First-principles data

When perovskite-type SrZrO3 in which 1 Sr are replaced by La and 1 Sr by K, per 8 formula units (most stable configuration found, stress-free, Pm symmetry) is calculated with r2SCAN+rVV10 (remark: not checked against measurements), the average distance from Zr to its bonded neighbors is 2.097 angstrom, the minimum first-shell bond length R_min of Zr is 2.059 angstrom, the ECoN(Zr) is 6, the maximum deviation of zirconium from its ideal crystallographic position is 0.05 angstrom and the maximum deviation of oxygen from its ideal crystallographic position is 0.54 angstrom.
We ran r2SCAN+rVV10 on monoclinic (P21/c) Hf0.25Zr0.75O2 with Ca on 3.12% of the cation sites and compensating vacancies on 1.56% of the O sites (stress-free, one quasi-random Zr24Hf7CaO63 cell) and found that its mean bond length at Zr sites is 2.137 angstrom.